Simulation summary

2×1-reconstructed (100) face of germanium with each row consisting of identically oriented SH–Ge–Ge–H dimers, band of the Ge-H stretch of GeH bonded to three Ge (4 modes per cell) at the reacting site after the step S-H* + HfCl4 → S-HfCl3* + HCl, slab model with a cell area of 1.3 nm²
functional: r²SCAN+rVV10
remark: not checked against measurements; the product may have lower forms
IR intensity per cell with the field normal to the surface: 24 km/mol

a-SiO2 (4.1 OH/nm²), band of the O-C stretch of CH3 bonded to O (the 2nd highest in wavenumber of 3 such; one mode per cell) at the reacting site before the step O-H* + O-Hf(OMe)3* → (O)2Hf(OMe)2* + MeOH (earlier: Hf(OMe)4 monomer binds at O-H and loses OMe as MeOH), slab model with a cell area of 1.5 nm²
functional: r²SCAN+rVV10
remark: not checked against measurements; one small patch, and a learned potential made the glass
IR intensity per cell with the field normal to the surface: 42 km/mol

hydrogen-terminated silicon (100)-(2×1) with one hydrogen atom at each end of every dimer, band of the rock of CH3 bonded to C (mixed with the symmetric Mo-N stretch of N bonded to C and Mo; the highest in wavenumber of 5 such; one mode per cell) at the reacting site after the step Si-H* + Mo(NtBu)2(NMe2)2 → Si-Mo(NtBu)2(NMe2)* + HNMe2, slab model with a cell area of 1.2 nm²
functional: DFT-PBEsol
remark: not checked against measurements; the product may have lower forms
IR intensity per cell with the field normal to the surface: 2.8 km/mol

pristine W(110), band of the C-H stretch of CH3 bonded to N (the higher in wavenumber of 2 such; 2 modes per cell) at the reacting site after the step SiMe3(NMe2) → SiMe3* + NMe2*, slab model with a cell area of 1.1 nm²
functional: DFT-PBEsol
remark: not checked against measurements; the product may have lower forms
IR intensity per cell with the field normal to the surface: 41 km/mol

hydroxylated α-Al2O3(0001), with 15.3 bridging OH per nm², band of the O-H stretch of weakly hydrogen-bonded OH bonded to two Al (the higher in wavenumber of 2 such; one mode per cell) at the reacting site before the step O-H* + O-SiMe2(NMe2)* → (O)2SiMe2* + HNMe2 (earlier: SiMe2(NMe2)2 binds at O-H and loses NMe2 as HNMe2), 1.4 nm² cell
functional: DFT-PBEsol
remark: not checked against measurements; rough, from few k-points
I_IR per cell (in-plane, x + y): 15 km/mol

bare β-Si3N4(0001), band of the rock of CH3 bonded to N (mixed with the rock of CH3 bonded to C; the 3rd highest in wavenumber of 3 such; 2 modes per cell) at the reacting site after the step Hf(NEtMe)4 → Hf(NEtMe)3* + NEtMe*, 1.5 nm² cell
functional: DFT-PBEsol
remark: not checked against measurements; the product may have lower forms
IR intensity per cell with the field normal to the surface: 0.2 km/mol

hydroxylated monoclinic HfO2(-111) slab carrying 2.3 bridging and 2.3 terminal OH groups per square nanometer, band of the bend of CH bonded to two C and Ru (mixed with the C-C stretch of CH bonded to two C and Ru; the highest in wavenumber of 6 such; 2 modes per cell) at the reacting site after the step O-H* + RuCp2 → O-Ru(C5H5)* + CpH, slab model with a cell area of 1.3 nm²
functional: rev-vdW-DF2
remark: not checked against measurements; the product may have lower forms
IR intensity per cell with the field normal to the surface: 0.2 km/mol